Ba₃Zn₃AsP₂H₃ (space group No. 146) by LDA -> reciprocal of the direction-averaged inverse hole effective mass 1.148 m_0